{"compound": "CsInI4", "space_group": "P21/c", "method": "r2SCAN+rVV10", "bulk over shear modulus": 2.33, "longitudinal sound speed [km/s]": 1.89, "transverse sound speed [km/s]": 0.99, "mean sound speed [km/s]": 1.10, "Debye temperature [K]": 92, "minimum lattice thermal conductivity [W/(m K)]": 0.17}
{"compound": "Pr4V5Si4O22", "space_group": "P-1", "method": "r2SCAN+U", "elastic constant (C44) [GPa]": 88.7, "elastic constant (C55) [GPa]": 56.1, "elastic constant (C66) [GPa]": 103, "elastic constant (C14) [GPa]": 2.0, "elastic constant (C15) [GPa]": 3.0, "elastic constant (C16) [GPa]": 3.9}
{"compound": "Hf2CuAl", "space_group": "P4/mmm", "method": "DFT-r2SCAN", "interband ε2 (3 eV)": 13, "interband ε2 (5 eV)": 8.0}
{"compound": "Cr3Si-type V3Pt", "method": "DFT-r2SCAN", "states at Fermi level with spin-orbit coupling [per eV per atom]": 1.05, "cohesive energy with spin-orbit coupling [eV/atom]": 5.26}
{"compound": "ZrTiPd", "space_group": "I4mm", "method": "DFT-r2SCAN", "elastic constant (C11) [GPa]": 211, "elastic constant (C12) [GPa]": 83.0, "elastic constant (C13) [GPa]": 127, "elastic constant (C33) [GPa]": 145, "elastic constant (C44) [GPa]": 67.8, "elastic constant (C66) [GPa]": 47.4}
{"compound": "orthorhombic Mg4NiSb", "space_group": "No. 71", "method": "DFT-r2SCAN", "remark": "elastically unstable", "elastic constant (C11) [GPa]": 80.8, "elastic constant (C12) [GPa]": 35.7, "elastic constant (C13) [GPa]": 24.5, "elastic constant (C22) [GPa]": 57.3, "elastic constant (C23) [GPa]": 22.4, "elastic constant (C33) [GPa]": 104}
{"compound": "rhombohedral silver gallium oxide", "space_group": "No. 160", "method": "DFT-r2SCAN", "mean Bader basin volume (Ag) [Å³]": 16.8, "mean Bader basin volume (Ga) [Å³]": 6.9, "mean Bader basin volume (O) [Å³]": 11.3}
{"compound": "monoclinic CsReOF6", "space_group": "No. 14", "method": "DFT-r2SCAN", "electron density of states mass [m_e]": 33, "effective density of conduction states at 300 K [per cm³]": 4.7e+21, "distance to the next conduction band [eV]": 0.00, "hole density of states mass [m_e]": 48, "effective density of valence states at 300 K [per cm³]": 8.5e+21, "distance to the next valence band [eV]": 0.00}